First-principles data

1. Ca7MgPd (F-43m): DFT-r2SCAN principal plasma energy ratio ħω_p,mid/ħω_p,max 1, integrated solar absorptance A_sol of an optically flat surface 26 %, visible light transmission (VLT) at 10 nm film thickness 59 %, LSPR quality factor −ε′/ε″ (λ = 633 nm) 1.73, optical reflectance for 633 nm light 75 %, ΔR between polarizations at 633 nm 0 points